First-principles data

formula & case & functional & remark & molecular adsorption energy (negative if bound) [eV] \\
\hline
methylated amorphous SiO2 (a model of SiOCH), with 2.8 Si-CH3 and 1.4 OH per nm² & isopropanol adsorbed, 1.45 nm² cell & rev-vdW-DF2//r2SCAN+rVV10 & not checked against measurements; one patch of a glass that a learned potential made; the slab may have a lower form & -0.79 \\